DFT results

HISS gives a Ta-for-Ti substitution (14-fold site) in Ti$_{5}$MoBi$_{2}$ (I4/mmm) (1 in 20) a density of electronic states g(E) within roughly 0.4 eV on either side of the Fermi level of 0.512 states/eV per atom. GGA-PBEsol gives a neutral Ca vacancy in CaIr$_{2}$Zn$_{4}$ (I4/mmm) (28-atom cell) a density of electronic states g(E) within roughly 0.4 eV on either side of the Fermi level of 0.549 states/eV per atom. HISS predicts that Ti$_{3}$PtSi$_{4}$ (Pm) has a density of electronic states g(E) within roughly 0.4 eV on either side of the Fermi level of 0.381 states/eV per atom. MS-PBEl gives TaIrCu$_{4}$ (F-43m) a density of electronic states g(E) within roughly 0.4 eV on either side of the Fermi level of 0.354 states/eV per atom. HSE gives a neutral S interstitial in CoNi5S8 (I-4m2) (28-atom cell) a density of electronic states g(E) within roughly 0.4 eV on either side of the Fermi level of 0.359 states/eV per atom. HSE predicts that a neutral Rh vacancy (4-fold site) in Sc$_{2}$VRh$_{5}$B$_{2}$ (P4/mbm) (40-atom cell) has a density of electronic states g(E) within roughly 0.4 eV on either side of the Fermi level of 0.237 states/eV per atom, a spin polarisation near the Fermi level of 23.13 %, a net μ$_{spin}$ per cell of 7.049 μB and a maximum local spin moment of 1.503 μB. HSE12 predicts that a Ga-for-In substitution in Sc$_{3}$Ni$_{8}$In (R3m) (1 in 4) has a density of electronic states g(E) within roughly 0.4 eV on either side of the Fermi level of 0.494 states/eV per atom. r²SCAN predicts that a neutral F vacancy in PtAgF6 (R-3) (32-atom cell) has a density of electronic states g(E) within roughly 0.4 eV on either side of the Fermi level of 0.634 states/eV per atom. HSE03 predicts that an Ag-for-Mg substitution (14-fold site) in Mg$_{4}$Zn$_{3}$ (P6/mmm) (1 in 24) has a density of electronic states g(E) within roughly 0.4 eV on either side of the Fermi level of 0.287 states/eV per atom. SOGGA11 predicts that a neutral Pd vacancy in Sc2PdAu (P4/mmm) (32-atom cell) has a density of electronic states g(E) within roughly 0.4 eV on either side of the Fermi level of 0.746 states/eV per atom. HSE gives a neutral W vacancy (site 1 of 4) in TaW$_{4}$S$_{9}$Te (R3m) (45-atom cell) a density of electronic states g(E) within roughly 0.4 eV on either side of the Fermi level of 0.129 states/eV per atom. r²SCAN predicts that a neutral N interstitial in Ca2ScPd4Ge3 (P-4m2) (30-atom cell) has a density of electronic states g(E) within roughly 0.4 eV on either side of the Fermi level of 0.504 states/eV per atom. OFR2 predicts that a B-for-C substitution (site 3 of 3) in Ta$_{6}$C$_{3}$N (R3) (1 in 12) has a density of electronic states g(E) within roughly 0.4 eV on either side of the Fermi level of 0.395 states/eV per atom. BEEF-vdW gives MgLa5Sc2 (I4mm) a density of electronic states g(E) within roughly 0.4 eV on either side of the Fermi level of 1.395 states/eV per atom. vdW-DF gives a neutral Rh vacancy in RhAg$_{2}$In (P4/mmm) (32-atom cell) a density of electronic states g(E) within roughly 0.4 eV on either side of the Fermi level of 0.321 states/eV per atom. mBEEF predicts that a Cu-for-Ni substitution (9-fold site) in MgScNi (P31m) (1 in 9) has a density of electronic states g(E) within roughly 0.4 eV on either side of the Fermi level of 0.810 states/eV per atom. GGA-PBEsol predicts that a neutral native F interstitial in NaPdTl$_{2}$F$_{6}$ (I4/mmm) (30-atom cell) has a density of electronic states g(E) within roughly 0.4 eV on either side of the Fermi level of 0.290 states/eV per atom. HSE gives a neutral interstitial H atom in ordered CaIrGe$_{0.5}$Si$_{0.5}$ (P4mm) (24-atom cell) a density of electronic states g(E) within roughly 0.4 eV on either side of the Fermi level of 0.345 states/eV per atom. LDA gives an I-for-S substitution (site 1 of 2) in 4Hb-TaS$_{2}$ (1 in 24) a density of electronic states g(E) within roughly 0.4 eV on either side of the Fermi level of 0.551 states/eV per atom. BEEF-vdW gives a Mo-for-vanadium substitution in Hf$_{3}$Ti$_{2}$VN$_{6}$ (P3m1) (1 in 4) a density of electronic states g(E) within roughly 0.4 eV on either side of the Fermi level of 0.407 states/eV per atom. r²SCAN+SOC predicts that Sr3Ir2Ga4 (C2/m) has a density of electronic states g(E) within roughly 0.4 eV on either side of the Fermi level of 0.568 states/eV per atom. r²SCAN predicts that Y$_{3}$RhAgPdGa$_{3}$ (P-6) has a density of electronic states g(E) within roughly 0.4 eV on either side of the Fermi level of 0.671 states/eV per atom and a ΔE$_{mix}$ vs. P-62m Y$_{3}$RhPd$_{2}$Ga$_{3}$ and P-62m Y$_{3}$RhAg$_{2}$Ga$_{3}$ of 1.316 meV per atom. MS1 predicts that In substituting for Si (site 2 of 4) in HfTi4Mo3Si8 (Pmm2) (1 in 16) has a density of electronic states g(E) within roughly 0.4 eV on either side of the Fermi level of 0.536 states/eV per atom. HSE predicts that a neutral Sr vacancy in SrAg$_{6}$Sn$_{2}$ (P4/mmm) (36-atom cell) has a density of electronic states g(E) within roughly 0.4 eV on either side of the Fermi level of 0.284 states/eV per atom.